At the transition-state theory on rev-vdW-DF2//r²SCAN+rVV10 level, TaCl5 adsorbed on a full inhibitor layer of aniline (bound by aniline → C6H6N* + ½ H2; 2.7 per nm²) on bare W(110) surface (1.48 nm² cell, gas at 10 Pa) (remark: not checked against measurements; with estimated vibrations) shows a log10 of the equilibrium fractional coverage by the intact molecule, ignoring reactions (400 °C) of -7.0.

According to r²SCAN+rVV10, the reaction HfCp2Me2 → C12H15Hf* + H* (by C-H scission; HfCp2Me2 = bis(cyclopentadienyl)dimethylhafnium) at a full inhibitor layer of acetylacetone (enol) (bound by Hacac → C5H7O2* + ½ H2; 2.5 per nm²) on bare Ru(0001) surface (1.57 nm² cell) (remark: the inhibitors move aside, over an unknown barrier) has a Bader charge of the reacting Ru atom at the transition state of 0.10 e, a Bader charge of the reacting C atom at the transition state of -0.29 e and a Bader charge of the reacting H atom at the transition state of -0.01 e.

According to transition-state theory on r²SCAN+rVV10, the reaction Ru(chd)(CO)3 → C9H7O3Ru* + H* (by C-H scission, on the surface's metal atoms; Ru(chd)(CO)3 = tricarbonyl(1,3-cyclohexadiene)ruthenium) at a full inhibitor layer of ethanol (bound by EtOH → C2H5O* + ½ H2; 6.7 per nm²) on bare TiN(100) (1.78 nm² cell, gas at 10 Pa) (remark: not checked against measurements; from a constrained structure, not a true saddle; with estimated vibrations) has a log10 of the reaction probability per collision (250 °C) of -33.4.

According to transition-state theory on rev-vdW-DF2//r²SCAN+rVV10, the reaction HfCl4 → HfCl3* + Cl* at a full inhibitor layer of butylamine (bound by BuNH2 → C4H10N* + ½ H2; 6.1 per nm²) on bare Cu(111) (1.48 nm² cell, gas at 10 Pa) (remark: not checked against measurements; an inhibitor lifts off the surface, over an unknown barrier; from a constrained structure, not a true saddle; includes a rearrangement of the surface; the inhibitors move aside, over an unknown barrier; the top may be a constrained point on the way into the layer; with estimated vibrations) has a Arrhenius activation energy of the reaction from the adsorbed state (250 °C) of 1.00 eV, a log10 of the rate constant of the reaction from the adsorbed state in s⁻¹ (250 °C) of 2.5 and a log10 of the reaction probability per collision (250 °C) of -12.6.

At the transition-state theory on HSE06-D3(BJ)//r²SCAN+rVV10 level, the reaction N-H* + HfCp(NMe2)3 → N-Hf(NMe2)3* + CpH (HfCp(NMe2)3 = (cyclopentadienyl)tris(dimethylamido)hafnium) on (101) face of α-cristobalite (SiO₂) bearing 4.9 NH₂ groups per square nanometer (1.63 nm² cell, gas at 10 Pa) (remark: r2SCAN+rVV10 missed its lab check on sticking probabilities; a higher saddle may lie on the way; a lower path may exist; the slab has a lower form; the surface is metastable, as it has a lower form; with estimated vibrations) shows a log10 of the rate constant of the reaction from the adsorbed state in s⁻¹ (250 °C) of -5.0.

At the transition-state theory on HSE06-D3(BJ)//r²SCAN+rVV10 level, the reaction SiMe2(C2H4CF3)(NMe2) → SiMe2(C2H4CF3)* + NMe2* (SiMe2(C2H4CF3)(NMe2) = (dimethylamino)dimethyl(3,3,3-trifluoropropyl)silane) on OH-terminated amorphous HfO₂ (6.7 OH nm⁻²) (1.19 nm² cell, gas at 10 Pa) (remark: r2SCAN+rVV10 missed its lab check on sticking probabilities; one patch of a glass that a learned potential made; other bonds change too; the saddle covers only part of the step; with estimated vibrations) shows a log10 of the rate constant of the reaction from the adsorbed state in s⁻¹ (250 °C) of 2.5.

According to transition-state theory on optB88-vdW//r²SCAN+rVV10, the reaction Ru(tmm)(CO)3 → Ru(tmm)(CO)2* + CO* (Ru(tmm)(CO)3 = tricarbonyl(trimethylenemethane)ruthenium) at a full inhibitor layer of butylphosphonic acid (bound by BuPO3H2 → PC4H10O3* + ½ H2; 4.8 per nm²) on bare Pt(111) surface (1.67 nm² cell, gas at 10 Pa) (remark: not checked against measurements; from a constrained structure, not a true saddle; the inhibitors move aside, over an unknown barrier; with estimated vibrations) has a log10 of the rate constant of the reaction from the adsorbed state in s⁻¹ (250 °C) of -21.2.